Within r²SCAN, the Sc_Hf–Sc_Hf pair in monoclinic hafnium(IV) oxide (in its lowest form at each charge) (remark: the pair may not be bound; not checked against measurements) is found to have a lowest eigenvalue of the elastic dipole tensor in charge state -2, with the Fermi level at the VBM (positive for lattice expansion) of -1.4 eV, a median eigenvalue of Pij for q = -2 and EF = Ev (positive = lattice expansion) of -0.2 eV and a most positive principal value of the elastic dipole tensor for charge state -2, Fermi level pinned at the VBM (positive for an expansive defect) of 8.2 eV.
Within rev-vdW-DF2, Ru(EtCp)2 adsorbed on Al-terminated RuAl(100) precovered with 1.9 CH3CH(CH2)CH3 per nm² (1.61 nm² cell) is found to have a d_max(C-C) within the adsorbate of 1.53 Å and a d_max(Ru-C) within the adsorbate of 2.19 Å.
an O vacancy with added H near the interface of amorphous ZrO2 on amorphous SiO2 (0.3 Å into the amorphous ZrO2 from interface 1) was studied in r²SCAN (remark: one site in one model; not checked against measurements), where its binding energy Eb referenced to an isolated H atom, positive for a bound state, with the defect charge unchanged at +1 equals 4.08 eV and its binding energy Eb referenced to an isolated H atom, positive for a bound state, with the defect charge unchanged at 0 equals 2.12 eV.
a •Al≡N3 dangling bond with an added Cl, near the interface of Si3N4 on polar-face Al0.25Ga0.75N (0.7 Å into the Al0.25Ga0.75N from interface 1, the metal face, (0001), of Al0.25Ga0.75N against Si3N4) was studied in r²SCAN (remark: one site in one model; shallow levels aren't counted; a lower structure may be missing), where its lowest-energy charge state over the entire Al0.25Ga0.75N bandgap equals 0.00 e.
The etch step (*O)SiF3 + HCl(g) → *OH + SiClF3(g) (HCl breaking the last Si-O back bond; once the site has reacted with 3 HF) on α-quartz SiO2(0001) with a bare, siloxane-reconstructed surface (1.44 nm² cell) was studied in r²SCAN+rVV10 (remark: one edge is a state of the slab's back), where its calculated gap between the highest occupied and lowest unoccupied levels of the thin slab before reaction, including surface states equals 6.24 eV, its calculated band gap of the thin slab at the transition state, including surface states equals 5.60 eV and its calculated band gap Eg of the thin slab after reaction (surface states included, any gas-phase product removed) equals 6.07 eV.
the gas-phase dissociative electron attachment e⁻ + Ag(dmae) → Ag⁻ + dmae (dmae: 2-dimethylaminoethoxo) was studied in CCSD(T)//ωB97X-D3(BJ) (remark: not checked against measurements), where its reaction threshold energy from thermochemistry at 0 K equals 1.07 eV.
Within rev-vdW-DF2, C2H6 adspecies on the Al termination of Ni2Al3(10-11) is found to have a C–H bond length in the adsorbate of 1.10 Å and a C–C bond length in the adsorbate of 1.52 Å.
Within HSE06//r²SCAN+rVV10, a single Os atom adsorbed on monolayer MoTe2 (remark: the same calculation in r2SCAN+rVV10 missed its lab check on barriers; the adatom is metastable, as it's lower once it enters or rearranges the surface) is found to have an Ea for hopping along the fast-diffusion direction of 1.347 eV.
A Cr_Mg center in magnesium monoxide in #225 (charge +1, spin 3/2, about Oh symmetry, nucleus: Cr with 6 O at 2.02 Å, part of the defect and with the most spin) was studied in r²SCAN on HSE06 geometries, where its net unpaired spin inside the atomic Voronoi polyhedron equals 2.802 electrons.
The Zr_Al–C_O pair in corundum (aluminum(III) oxide) (in its lowest form at each charge) was studied in r²SCAN (remark: not checked against measurements), where its charge-state +1 relaxation volume, Fermi level pinned to the valence band edge equals 15.5 Å^3, its Ω_rel for q = +1 with EF at the conduction-band minimum equals 23.4 Å^3, its strain derivative of the defect formation energy, dE_f/dε, for biaxial tension in the (001) plane, q = +1, EF at the VBM equals -386 meV/%, its rate of change of the formation energy with uniaxial-stress tensile strain along [100], q = +1, Fermi energy at the valence band edge, lowest value over orientations equals -162 meV/% and its max. dE_f/dε over orientations (uniaxial stress ∥ [100], tensile ε > 0, q = +1, EF = E_VBM) equals -123 meV/%.
Within rev-vdW-DF2, substitutional Sn on the Ti site 1.0 Å below the Si-terminated C49-TiSi2(021) surface (axes a < c < b, Sn relaxes off the site) (remark: this method missed its lab check on pure metals; the real surface would probably be partly covered by its own adatoms; metastable, as the impurity lies lower away from the site) is found to have a substitution energy referenced to solid α-Sn and solid Ti of 2.13 eV.
A C atom (bonded to 3 H and C; C-C 1.53 Å; one of 2 alike) of intact adsorbed GaEt3 on hydroxylated monoclinic ZrO2(-111) surface (4.5 bridging OH/nm²) (coverage 0.75 per nm²) was studied in r²SCAN on r²SCAN+rVV10 geometries (remark: a bond of the surface opens), where its atoms-in-molecules (AIM) charge on C in the ground state equals 0.03 e, its Bader charge of C with the core hole (hole charge included) equals -1.08 e and its ΔN_Bader of the adsorbate (core-hole state minus ground state, overestimates charge transfer) equals 0.10.
The V_Ni–Br complex in trinickel aluminide in #221 (Br next to 8 Ni and 4 Al, including the vacancy's formation, Br taken from HBr with release of H2, removed Ni referred to the pure element) was studied in r²SCAN+rVV10 on rescaled r²SCAN geometries (remark: not checked against measurements; run without spin, though r2SCAN would give the crystal moments), where its solution energy without ZPE correction equals 3.21 eV and its solution energy E_sol with r²SCAN ZPE equals 3.21 eV.
Within r²SCAN+rVV10, a bilayer of GaSe-type Ga2SeTe (Se-Ga-Ga-Te from the bottom) on GaSe-type Ga2SeTe (Te-Ga-Ga-Se from the bottom) midway between AbbA BccB and AbbA CaaC stacking (sites lettered from the bottom, anions in capitals) (remark: not checked against measurements) is found to have a stacking energy relative to AbbA BccB of 17.80 meV per unit cell and a perpendicular distance between facing atomic planes of neighbouring layers of 3.369 Å.
The removal of one surface atom as GaCl3(g) on GaN(10-10) with one OH on each top Ga and one H on each top N, after adsorption of 8.1 HCl per nm² (0.99 nm² cell) was studied in r²SCAN+rVV10 (remark: not checked against measurements; a rebuilt layer, which a real surface needn't reach; an upper bound), where its lowest-energy removal cost among the sites examined, any ligands taken off the surface equals 2.05 eV.
the reaction MoCp2Cl2(g) + 2 CH3CH2OH(g) → Mo(s) + 2 CpH(g) + 2 CH3CHO(g) + 2 HCl(g) was studied in CCSD(T) with measured sublimation enthalpies, where its reaction enthalpy ΔH at T = 298 K equals 2.27 eV.
Within HSE06, a P_O center in α-niobium(IV) oxide in #88 (on the 16f site with 3 Nb neighbours at a mean 2.04 Å) (remark: a charge may not be stable; not checked against measurements) is found to have an E_ZPL (hole capture, initial charge -1) of 1.15 eV, a reorganisation energy λ for hole capture by a centre of charge -1 of 0.72 eV, an average vibrational quantum for hole capture by a center of charge -1 of 46 meV and a classical activation energy for non-radiative capture of a hole by the defect with charge -1 of 0.06 eV.
a silicon dangling bond back-bonded to three silicon atoms near the interface of SiO2 with Si(001) (model #3) (0.8 Å into the Si from interface 2, total charge 0, reaction: Si• + HF → Si-F + H) was studied in RPBE (remark: one path at one site in one model; the released atom ends up bonded, not free; the products have a lower arrangement; not checked against measurements), where its ETS − EFS equals 1.17 eV and its reaction energy (negative = exothermic) equals -0.25 eV.
An In atom (bonded to 5 O; to 4 O without the defect; 3.21 Å from the defect) at an O vacancy (charge +2; the missing O was bonded to 3 In and 1 Zn; nearest metals Zn at 2.0 Å, In at 2.2 Å, In at 2.6 Å, Zn at 2.8 Å and In at 3.2 Å) in amorphous multicomponent oxide with In, Ga and Zn cations in a mole ratio of 2:1:2 was studied in r²SCAN (remark: not checked against measurements; a learned potential made the glass; without the cell's charged background, about 0.2 eV higher per unit of positive charge; with the core hole its sign may differ), where its initial-state In 1s core-level binding energy shift relative to the In average in the defect-free film equals 0.09 eV and its initial-state ΔBE(In 1s) vs. the same atom without the defect equals 0.07 eV.
Within LDA, Ruddlesden-Popper Sr4Ti3O10 with 2 Ca for Sr in 2 formula units (lowest arrangement found, stress-free, space group Pc, the ideal Ruddlesden-Popper cell's axes a ≤ b) (remark: not checked against measurements; the Ruddlesden-Popper cell can't hold tilts that may lower it; includes local shifts around the defects) is found to have an average polar displacement of Ti along a of 0.028 Å, an average polar displacement of Ti along b of 0.028 Å and an average Ti polar off-centering along c of 0.005 Å.
Within r²SCAN, a Ga atom (with a share of the trapped electrons; neighbours O at 1.87, 1.90 and 1.93 Å; nearest metal Zn at 2.43 Å; 4.28 Å from the defect) at an O vacancy holding one H (charge -1; as H on metal; the missing O was bonded to 1 Ga and 3 Zn; nearest metals Zn at 1.7 Å, Zn at 1.9 Å, Ga at 2.2 Å, Zn at 2.6 Å and Ga at 3.2 Å) in amorphous Ga-Zn-O with Ga:Zn = 1:1 (remark: such values missed their lab check; a learned potential made the glass; metals trap two of the electrons) is found to have a NQCC C_Q for Ga-71 of -22.6 MHz and a quadrupole asymmetry parameter η of 0.49.
An O atom (bonded to 4 Zn; 3.46 Å from the defect) at interstitial H (charge -1; as a hydroxyl; nearest metals In at 2.5 Å, Zn at 2.5 Å, Zn at 2.6 Å, Zn at 2.6 Å and Zn at 2.7 Å) in amorphous In-Zn-O with In:Zn = 1:3 was studied in LAK on r²SCAN geometries (remark: such values missed their lab check; a learned potential made the glass; it may ionize in a larger cell; metals trap two of the electrons, and in HSE06 such forms are almost never as stable as charge +1; includes a lasting rearrangement of the glass), where its C_Q(¹⁷O) equals -1.66 MHz.
Within ωB97M-V/C-PCM//B3LYP-D4, the Ge–N bond-breaking step in wet etching of surface-oxidized germanium nitride by aqueous HF with H3O⁺ (GeF3-NHGe(OH)3 cluster) (3 further explicit waters, etchant at 1 mol/L, its parts already together, associative path) (remark: this method missed its lab check; no saddle was found, so a constrained structure stands in for it) is found to have a Gibbs free energy of the fourth transition state (Ge-N bond cleavage) relative to the separated reactants at 25 °C of -7.8 kJ/mol.
CCHCHCC/Rh(100) was studied in optB88-vdW//rev-vdW-DF2 (remark: the same calculation in rev-vdW-DF2 missed its lab check), where its energy of formation from CH4(g) and H2(g) equals 5.36 eV.
The V_Zr–C_i pair in zirconium trialuminide in #139 (D023 structure) was studied in GGA-PBEsol (remark: not checked against measurements), where its relative formation energy of C (most stable site = 0) under extreme Al-rich conditions, at which a native defect forms at no energy cost equals 0.11 eV, its relative formation energy of C (most stable site = 0) under extreme Zr-rich conditions, at which a native defect forms at no energy cost equals 2.71 eV and its relative formation energy of C (most stable site = 0) at chemical potentials midway between the two limits equals 1.41 eV.
One impact of a neutral 15 eV Ar atom on initially bare Si(100), with buckled dimers (p(2×2)), after adding 13.5 F per nm² (incident along the normal, aimed at a point 0.1 Å from the highest Si atom, on a line that passes 1.30 Å from F 0.8 Å above the top and 1.50 Å from F 0.6 Å above the top, slab at 0 K, depths below the host's highest atom, negative above it) was studied in r²SCAN molecular dynamics (remark: the total energy wasn't well conserved; one trajectory, not a mean), where its kinetic energy of the target slab 75.4 fs into the simulation equals 4.79 eV, its kinetic energy of the target slab 96.4 fs into the simulation equals 5.00 eV, its kinetic energy of the target slab 117.4 fs into the simulation equals 4.96 eV, its kinetic energy of the target slab 158.2 fs into the simulation equals 4.61 eV and its kinetic energy of the target slab 280.3 fs into the simulation equals 5.74 eV.
Within r²SCAN, Hf solute atom in the Σ9 (221)/[1-10] symmetric tilt GB of face-centred cubic Cu (substituting on the most open Cu site, one solute atom per 0.77 nm²) (remark: this method missed its lab check) is found to have an energy of the segregated solute minus that of the solute on a substitutional site in bulk Cu of -0.59 eV.
Within r²SCAN, the H_i–Si_Hf pair in zircon-type hafnium(IV) silicate (in its lowest form at each charge) (remark: not checked against measurements) is found to have a charge-state +1 relaxation volume, Fermi level pinned to the valence band edge of -5.4 Å^3, an Ω_rel for q = +1 with EF at the conduction-band minimum of -1.4 Å^3, a strain derivative of the defect formation energy, dE_f/dε, for biaxial tension in the (001) plane, q = +1, EF at the VBM of 284 meV/%, a rate of change of the formation energy with uniaxial-stress tensile strain along [100], q = +1, Fermi energy at the valence band edge, lowest value over orientations of 57 meV/% and a max. dE_f/dε over orientations (uniaxial stress ∥ [100], tensile ε > 0, q = +1, EF = E_VBM) of 213 meV/%.
An O atom (neighbours In at 2.13 Å (which has 5 O), In at 2.14 Å (5 O), In at 2.14 Å (5 O), In at 2.38 Å (6 O)) in amorphous In-Zn-O with In:Zn = 2:1 (defect-free, quenched sample 7, rearranged to a lower form, 1 eV broadening, energy scale calibrated to ZnO's measured peak) was studied in r²SCAN with a full core hole (remark: not checked against measurements; a learned potential made the glass), where its oxygen K-edge photoabsorption cross section at peak 1 of 4 equals 1.21 Mb, its σ_peak (O K-edge, 2nd of 4 peaks) equals 0.68 Mb, its σ_abs at the 3rd of 4 O K-edge peaks equals 0.79 Mb and its σ_peak (O K-edge, peak 4 of 4) equals 0.37 Mb.
Within ωB97M-V//ωB97X-D3(BJ), gaseous Ni(OH)(iPr-amd) (name: (N,N'-diisopropylacetamidinato)(hydroxo)nickel) is found to have a Ni 3d AO contribution to the excess-electron MO (optimized anion) of 83 %, a Ni 4s AO contribution to the excess-electron MO (optimized anion) of 12 % and a √⟨r²⟩ of the excess-electron orbital at the anion's equilibrium structure of 1.1 Å.
SiH3SiH2 adsorbed on Ru/Si-terminated CsCl-type RuSi(110) precovered with 16.5 Ru per nm² (0.97 nm² cell) was studied in rev-vdW-DF2 (remark: the program warned about an electronic state; an adsorbed state may be short-lived), where its net adsorbate charge (Bader partitioning of the electron density) equals 0.28 e, its ΔΦ_ads equals -0.23 eV and its highest adsorbate normal-mode frequency (harmonic approximation) equals 2152 cm⁻¹.
Within DD-PBE0 on HSE06 geometries, the C_P–C_P pair in zincblende indium monophosphide (charge +1, spin 1/2, about Cs symmetry, nucleus: In with 3 P at 2.55 to 2.60 Å, with the most spin, mean of 2 alike) (remark: this charge is never the stable one) is found to have a net unpaired spin inside the atomic Voronoi polyhedron of 0.165 electrons.